First-principles data

crystal & symmetry & method & remark & bandgap pressure coefficient α$_{P}$ [meV/GPa] & computed band gap volume deformation potential [eV] & computed direct band gap deformation potential ∂E$_{g}$,dir/∂ln V [eV] & bulk modulus B [GPa] \\
\hline
ordered MoSe$_{0.5}$S$_{1.5}$ & P$\bar{6}$m2 & r2SCAN+rVV10 & - & -31.2 & 1.26 & -1.78 & 40.2 \\
BaTm$_{2}$O$_{4}$ & Pnma & DFT-r2SCAN & 4f levels left out & 3.5 & -0.48 & -0.48 & 135 \\